At the vdW-DF2 level, SiMe3(NMe2) adsorbed on TiN(111), with a full layer of O in the places of the next N, and H on one O in three (molecular adsorption, coverage 1.08 nm⁻²) (remark: not checked against measurements; an idealized termination) shows an adsorption energy (negative if bound) of -1.01 eV.
According to rev-vdW-DF2, Mo(111): cyclo[C(CHCH3)CHCHCHCHCH]* → cyclo[C(CHCH2)CHCHCHCHCH]* + H* (remark: this method missed its lab check) has an activation barrier from the adsorbed reactant of 0.41 eV.
At the r²SCAN-D4/SMD//B3LYP-D4 level, the titanium silicate model compound Si(OH)3-OTi(OH)3 undergoing Si–O cleavage by HF2⁻ in aqueous medium (plus 3 explicit H2O, etchant conc. 1 M, proceeding associatively) (remark: this method missed its lab check; the change with temperature is unreliable; the metal has fewer neighbors than in many solids, so may react far more easily than its film; the metal may hold too few waters; forms with a further bridge, which can be much lower, were left out) shows a log10 of the Eyring rate per bond in s⁻¹ (80 °C, 1 mol/L of etchant) of 5.4.
At the r²SCAN+rVV10 level, a gain peak (mostly the antisymmetric C-H stretch of CH3 bonded to N) in the infrared difference spectrum (after less before, reacting groups only, field normal to the surface, 20 cm-1 line width) of the step Si-H* + Hf(NEtMe)4 → Si-Hf(NEtMe)3* + HNEtMe on Si(100)-(2×1) with the dangling bond of each dimer atom saturated by H (cell area 1.2 nm²) (remark: the product may have lower forms) shows a harmonic wavenumber of 3002 cm-1.
According to r²SCAN+rVV10, a surface Al atom (bonded to 6 Ni and 2 Al, and to N of the adsorbate; 0.4 Å above the adsorbate-free surface's top heavy atom) beside intact adsorbed Sn(NMe2)4 on bare NiAl (110) substrate (coverage = 1.08/nm2) (remark: partly dissociated, with a bond stretched by over 18%) has a shortest bond length Al-Ni of 2.49 Å, a longest bond length Al-Ni of 2.82 Å, a shortest bond length Al-Al of 2.86 Å, a longest bond length Al-Al of 2.98 Å and a bond length Al-N (to the adsorbate) of 1.98 Å.
At the rev-vdW-DF2 level, Ni(CO)3* → Ni(CO)2* + CO* on Si-terminated NiSi2(111) (remark: this method missed its lab check; the saddle has no imaginary mode on a rigid slab; the top lies below the separated reactants or products) shows an activation barrier from the adsorbed reactant of 0.28 eV.
According to HSE06 on r²SCAN geometries, an O atom (bonded to 2 In and 2 Ga; 3.55 Å from the defect) at an O vacancy (charge 0; the missing O was bonded to 1 In and 2 Ga; nearest metals Ga at 1.4 Å, Ga at 2.0 Å, In at 2.1 Å, Ga at 3.4 Å and Ga at 3.4 Å) in non-crystalline In-Ga oxide of metal composition In:Ga = 1:2 (remark: such values missed their lab check; a learned potential made the glass) has a quadrupole coupling C_Q of ¹⁷O of -3.59 MHz.
According to GGA-PBEsol, MoPt [Pmma] (remark: not checked against measurements) has a squared Drude plasma energy (along a) of 28.7 eV², a squared Drude plasma energy (along b) of 36.3 eV² and a squared Drude plasma energy (along c) of 13.6 eV².
At the GGA-PBEsol level, the Ru_i defect in BN [F-43m] (in the lowest-energy configuration along its migration path) (remark: a rival form or path lies close; not checked against measurements) shows a lowest principal value of the elastic dipole (positive if it expands the crystal) (charge +1, Fermi level at the valence band top) of 37.5 eV, a middle principal value of the elastic dipole (positive if it expands the crystal) (charge +1, Fermi level at the valence band top) of 54.6 eV and a highest principal value of the elastic dipole (positive if it expands the crystal) (charge +1, Fermi level at the valence band top) of 77.9 eV.
At the ωB97M-V/SMD//B3LYP-D4 level, the 2nd TS of Ga-As scission in GaAs wet etching (etchant HF, water solvent, cluster model GaCl2(H2O)-AsH2) (3 further explicit waters, etchant at 1 mol/L, a path on which the metal first binds the new group; at this point: H transfer) shows a Ga-As Wiberg bond order (bond to the leaving group) of 0.83, an intrinsic atomic orbital charge on the central Ga of 0.86 e and an intrinsic atomic orbital charge on the leaving As of 0.21 e.
According to HSE06 on r²SCAN+rVV10 geometries, HfO2 (polar orthorhombic, No. 29) doped with Y on 3.12% of cation sites and F on 1.56% of anion sites (zero stress, single Hf31YO63F SQS cell, homogeneous polarization switching with polar and spacer layers interchanged) (remark: not checked against measurements; may be too low, as this method's own top may lie elsewhere; another path to the same state is lower) has a switching barrier of 53.8 meV per formula unit.
At the transition-state theory on ωB97M-V//r²SCAN+rVV10 level, the reaction Ru(chd)(CO)3 → RuC9H8O3(NH2)* (in which the surface's Si-N bond parts, with what it took from the surface in brackets; Ru(chd)(CO)3 = tricarbonyl(1,3-cyclohexadiene)ruthenium) at a full inhibitor layer of acetic acid (bound by AcOH + NH2* → C2H3O2* + NH3; 4.3 per nm²), less one molecule per cell, on a-Si3N4 surface bearing 4.3 NH2 groups and 4.3 NH groups per nm² (at a gas pressure of 10 Pa, in a 1.16 nm² simulation cell) (remark: not checked against measurements; its edge-sharing tetrahedra may be unusually reactive; one patch of a glass that a learned potential made; the product can fall back, so it assumes a further step that takes 1 s; the slab has a lower form; with estimated vibrations) shows a log10 of the net rate per site in s⁻¹, ignoring competing reactions (150 °C) of -11.0, a log10 of the net rate per site in s⁻¹, ignoring competing reactions (250 °C) of -9.6 and a log10 of the net rate per site in s⁻¹, ignoring competing reactions (350 °C) of -9.7.
At the HISS level, Hf on In's site with added H near the interface of amorphous HfO2 on amorphous In3GaZn2O8 (3.1 Å into the amorphous In3GaZn2O8 from interface 1) (remark: one site in one model; not checked against measurements) shows a passivation reaction energy (negative if exothermic) exchanging atoms with H2 molecules (Fermi level at mid-gap of amorphous In3GaZn2O8) of -1.48 eV.
According to r²SCAN+rVV10 with HSE06 band edges, the Zr_Mo defect in 2H-MoTe2 (remark: a further charge may be stable) has a highest stable charge of 0.00 e and a lowest stable charge of -2 e.
At the GGA-PBEsol level, Ni2ZrAl [Fm-3m] (r2SCAN structure) (remark: the lattice has imaginary phonons at 295 K in one or more functionals) shows a mean Fermi velocity of 3.85 ×10⁵ m/s.
At the scalar-relativistic r²SCAN level, an isolated pair of neutral P and Zr atoms (lowest electronic state found) shows an energy of the next electron configuration found above the lowest (1.8 Å apart) of 0.59 eV and an energy of the next electron configuration found above the lowest (2 Å apart) of 0.51 eV.
According to PBEsol ΔSCF on HSE06 geometries, a Si atom (bonded to 1 O at 1.61 Å, 1 N at 2.02 Å and 2 Si at 2.39 to 2.54 Å; 3.9 Å from the defect's centre; 0.5 Å into the amorphous Si4O5N2 from the interface) at a Si vacancy (charge 0; 1.8 Å into the Si from the interface) in a stack of Si4O5N2/Si(001) (remark: atoms' shifts narrowly missed their lab check; one small model of the interface; atoms move off their sites; the frozen core made Si's shifts 12% too large in test molecules; includes this model's interface dipole) has a core-level Si 2p binding-energy shift (relative to the mean line inside the Si without the defect) of 2.23 eV, an initial-state part of the Si 2p shift (relative to the mean line inside the Si without the defect) of 1.78 eV and a final-state (screening) part of the Si 2p shift (relative to the mean line inside the Si without the defect) of 0.45 eV.
At the r²SCAN level, titanium impurity at the Σ5 (310)[001] symmetric tilt boundary in fcc rhodium (substituted for Rh, areal solute concentration 1.09 atoms/nm²) shows a shortest Ti-Rh distance of 2.59 Å, a Bader charge of the Ti solute of 1.56 e and an expansion normal to the boundary, relative to the clean one of 0.00 Å.
At the r²SCAN level, polar orthorhombic (Pca21) HfO2 with C on 6.25% of the cation sites (stress-free, one quasi-random Hf30C2O64 cell, lowest unconstrained path found for polarization reversal in 32 formula units) (remark: not checked against measurements) shows a switching barrier of 37.6 meV per formula unit.
According to CCSD(T)//PBE0-D3(BJ), the gas-phase reaction SeH(OMe) → SeH2 + HCHO (remark: not checked against measurements) has a reaction enthalpy at 298 K of -25.2 kJ/mol.
At the CCSD(T)//ωB97X-D3(BJ) level, H-atom loss on electron ionization of gaseous AlH(OSiH3) (products: Al(OSiH3)⁺ + H + 2 e⁻) (remark: not checked against measurements) shows a thermochemical threshold energy at 0 K of 10.33 eV.
At the r²SCAN level, nitrogen vacancy near the interface of silicon (001) with Si2N2O (2.6 Å from interface 2 in a-Si2N2O, coordinated by 3 Si) (remark: one site in one model; the defect moves or rebonds away from this site; a lower state of another sort isn't counted; the same calculation in HSE06 missed its lab check) shows an effective correlation energy U (charge 0) of 0.58 eV.
At the rev-vdW-DF2 level, solid C12H27S3Sb (SMILES CC(C)(C)[S][Sb]([S]C(C)(C)C)[S]C(C)(C)C) (molecular crystal, space group P63, 2 formula units per primitive cell, an ordered model of a disordered crystal) shows a mean Sb-S bond length of 2.475 Å, a shortest intermolecular Sb-S contact of 3.83 Å, a shortest intermolecular H-H contact of 2.15 Å and a shortest intermolecular S-H contact of 2.95 Å.
At the scalar-relativistic Hartree-Fock level, a single gas-phase pair of neutral Y and Zr atoms (lowest-energy electronic solution found, head-on encounter, energy as ECM) (remark: not checked against measurements) shows a distance of closest approach (at 1 eV) of 2.276 Å, a distance of closest approach (at 3 eV) of 2.046 Å, a distance of closest approach (at 10 eV) of 1.750 Å, a distance of closest approach (at 30 eV) of 1.476 Å, a distance of closest approach (at 100 eV) of 1.176 Å and a distance of closest approach (at 300 eV) of 0.914 Å.